Simulation summary

When gaseous WOF2 (name: difluorooxotungsten) is calculated with r2SCAN-D4//ωB97X-D3(BJ), the electronic energy difference (triplet minus singlet) is 0.13 eV.